At the r2SCAN level, a zinc substitutional on copper in CuPd₄ (I4/mmm, No. 139) (1 in 5) shows a D(E) averaged from about 0.4 eV below to about 0.4 eV above EF of 1.349 states/eV per atom.